- Li₄CrNbW₂O₁₂ in P1: r2SCAN+U average volume per atom 10.1 Å³ per atom